PBE+D3(BJ) gives monoclinic Mo2Re2S5Se3 [Pm, no. 6] ([010] axis strained uniaxially by -0.8%) a density of states within about 0.4 eV of the Fermi energy of 0.409 states/eV per atom, an E_strained − E_unstrained of 0.559 meV per atom and an axial stress under uniaxial loading (tensile positive) of -1.348 GPa.

DFT-PBEsol predicts that CuInO2 [P4mm] has a density of states within about 0.2 eV of the Fermi energy of 0.356 states/eV per atom and a ⟨vF⟩ of 4.966 10⁵ m/s.

DFT-PBEsol gives tetragonal CdHgSe2 [P-4m2, no. 115] a ΔHf of -0.37 eV atom⁻¹.

TPSS predicts that SnGeSi2O8 [Imm2] (at 5 GPa) has a volume per atom of 9.2 A^3/atom.